- MgHg2S3 (Cm): LDA (remark: doubtful: it includes the strain energy of another functional's geometry) relative energy vs. Imm2 ordering 1.574 meV atom⁻¹
- CuNCO (P21/m): rev-vdW-DF2 (remark: doubtful: it relaxed to a cell whose proportions differ from the given one's by over 8%) conduction-band effective mass 1.21 m_0
- γ-ZrH (P42/mmc), +0.8% biaxial strain in the (001) plane: LDA (remark: doubtful) density of states N(E) averaged over approximately EF ± 0.2 eV 0.553 states/eV per atom, ⟨vF⟩ 3.226 10⁵ m/s
- FePt2Zn (P4/mmm): r²SCAN density of states N(E) averaged over approximately EF ± 0.2 eV 0.402 states/eV per atom, ⟨vF⟩ 6.438 10⁵ m/s, spin polarization around the Fermi energy -45.81 %, largest on-site spin moment 3.427 μB
- BaAgSi6 (P4/mmm): LDA density of states N(E) averaged over approximately EF ± 0.2 eV 0.335 states/eV per atom
- NaCrHfTe4 (Cm): r²SCAN largest on-site spin moment 3.293 μB
- Ta2W2Ir (I4/mmm): r²SCAN calculated density 18.68 g/cm^3, ⟨dNN⟩ 2.757 Å, length of lattice vector a 3.229 Å, c 15.72 Å, average distance from the Ir site to its 8 nearest neighbors 2.762 Å
- Ba3Ag3AuIn2 (Cm), +0.5% biaxial strain in the (100) plane: PET-OMat-S (machine-learned potential) volume 31.2 A^3/atom
- NaInAs (C2/m): PET-MAD-S 1.6 (machine-learned potential) volume 25.0 A^3/atom
- B4BiAsSb2 (Amm2), -0.8% (001) biaxial strain: HLE17 theoretical Eg 0.69 eV
- TiAlMo5 (Fmm2), at p = 1.5 GPa: HSE12 theoretical Eg 0.00 eV
- Pt2PSb2Cl (P21): HSE06 theoretical Eg 0.00 eV
- Ti2Cr (I4/mmm), -1.5% (001) biaxial strain: PBEsol volume 14.4 A^3/atom
- Ni2CuSn2 (P3m1): PBEsol volume 15.5 A^3/atom
- C5H3BrN2O2 (P1), at 4 GPa: rVV10 volume 10.0 A^3/atom
- Ti2WCo6Ni3 (R3m): EAM (force field) VRH shear modulus G 33.13 GPa, E_VRH 92.90 GPa, elastic stiffness c11 208.0 GPa, elastic stiffness c12 174.0 GPa, elastic stiffness c13 94.68 GPa, elastic stiffness c33 282.1 GPa
- TiNb3Co7Cu (R3m), -4.5% uniaxial strain along [11-20]: PBEsol density of states N(E) averaged over approximately EF ± 0.4 eV 1.428 states/eV per atom, ΔE vs. the undeformed cell 28.85 meV atom⁻¹, σ (uniaxial, tension positive) -16.56 GPa
- Cr5Mn (Cmmm): MEAM (force field) bulk modulus K 184 GPa
- Cd3Hg2Se5 (Imm2): r²SCAN E_form -0.54 eV atom⁻¹
- Ru2NiAl (Fm-3m): optPBE-vdW E_form -0.18 eV atom⁻¹
- Re3Pt (Pm-3m): PBEsol+SOC theoretical Eg 0.00 eV
- Zn2Si2P3Bi (C2): PET-OMat-S (machine-learned potential) VRH shear modulus G 41.82 GPa, E_VRH 103.9 GPa, νH 0.243, longitudinal acoustic velocity (polycrystalline average) 5.151 km/s, aggregate shear-wave velocity VS 3.003 km/s, Debye temperature (elastic) 354.6 K
- Zr3Pt2NiSi3 (Imm2): r²SCAN conduction-band effective mass 0.99 m_0
- Ba4AsTe2I (I4/mmm), using the Ba4SbTe2I cell parameters: mBEEF mh* (harmonic average over directions) 0.694 m_0